Simulation summary

| crystal | space group | case | functional | result |
|---|---|---|---|---|
| TiNbMo | P3m1 | (11-20) surface | GGA-PBEsol | work function 4.55 eV |
| PbO | No. 74 | - | HSE06 hybrid DFT | net magnetic moment 0.00 μB per atom |
| ScTa₃N₆ | No. 206 | - | r2SCAN meta-GGA | calculated least direct gap 0.62 eV |
| HgIn₂SnP₄ | No. 111 | - | r2SCAN+rVV10 | mean surface energy of the equilibrium shape 0.83 J/m²; share of the equilibrium shape on its main form of face 32 %; flatness of the equilibrium shape 1; elongation of the equilibrium shape 1.09; sphericity of the equilibrium shape 0.97; formation energy of a 5 nm particle -0.003 eV per atom |